Calculated properties

B at the Σ13 (510)[001] symmetric tilt grain boundary in bcc W (interstitial, 3.91 solute atoms per nm²) was studied in PBEsol + spin-orbit coupling + Landauer transport (remark: the same calculation in r2SCAN missed its lab check on pure metals' clean boundaries; may not be converged), where its added area-specific resistance vs. the undoped boundary equals 0.271 fΩ m², its AR equals 1.21 fΩ m², its electron reflection coefficient R (mean) equals 49.7 % and its area-normalized Landauer conductance equals 0.4093 ×10¹⁵ S/m².